With optB88-vdW//rev-vdW-DF2, we obtain for an adlayer of CuCp on Al/Cu-terminated η2-CuAl(001) (axes b < c < a) (periodic surface cell of 1.48 square nanometres) (remark: not checked against measurements) a ΔE_f per adsorbate at 0.7 nm^-2 vs. Cu(s), CH₄(g), H₂(g), mean of 5.25 eV, a ΔE_f per adsorbate at 1.4 nm^-2 vs. Cu(s), CH₄(g), H₂(g), mean of 5.11 eV, a ΔE_f per adsorbate at 2.0 nm^-2 vs. Cu(s), CH₄(g), H₂(g), mean of 5.21 eV, a ΔE_f per adsorbate at 2.7 nm^-2 vs. Cu(s), CH₄(g), H₂(g), mean of 5.16 eV, a ΔE_f per adsorbate at 3.4 nm^-2 vs. Cu(s), CH₄(g), H₂(g), mean of 5.31 eV and a ΔE_f per adsorbate at 4.1 nm^-2 vs. Cu(s), CH₄(g), H₂(g), mean of 5.45 eV.